An ultrathin sheet of trigonal ordered InTe₀.₅Se₀.₅ (space group #156) (2-layer) was studied in rev-vdW-DF2, where its EA equals 4.7 eV.